Computed values

[r2SCAN+rVV10] In4AsP3 in #215, substitutional N on the P site (NP), ordered phase of the alloy: Bader charge of the N atom (defect charge 0) = -1.44 e
[r2SCAN] α-AlF3 in R-3c, N on F's site (remark: this charge state isn't settled): Bader charge of the N atom (defect charge +3) = 0.67 e, Bader charge of the N atom (defect charge +1) = -0.12 e, Bader charge of the N atom (defect charge 0) = -0.85 e, Bader charge of the N atom (defect charge -1) = -1.60 e, Bader charge of the N atom (defect charge -2) = -2.30 e